Simulation summary

zinc-blende indium monophosphide (#216), (110) facet, 8.3 Å thin film by HSE06@PBE => valence band maximum below the vacuum level 5.62 eV [experimental value: ionisation energy 5.77 eV (single crystal, (110) face, 1x1 surface)]
CaSrF4 (#166), (11-20) facet, 5.9 Å thin film by HSE06@PBE => valence band maximum below the vacuum level 8.15 eV
Ga5PAs2Sb2 (#160), (11-20) facet, 8.2 Å thin film by DFT-PBEsol => valence band maximum below the vacuum level 4.82 eV
Ga3Al2AsSb4 (#44), (100) facet, 6.4 Å thin film by DFT-HSE06 => valence band maximum below the vacuum level 5.13 eV
CsKSnCl6 (#216), (110) facet, 11.2 Å thin film by WC => valence band maximum below the vacuum level 7.24 eV
α-germanium(II) telluride (#160), (11-20) facet, 12.5 Å thin film by BLYP => valence band maximum below the vacuum level 4.38 eV
CdMnCl4, sheet by DFT-HSE06 => valence band maximum below the vacuum level 7.82 eV
bismuth disulfide (#12), (001) facet, 4.4 Å thin film by WC => valence band maximum below the vacuum level 5.42 eV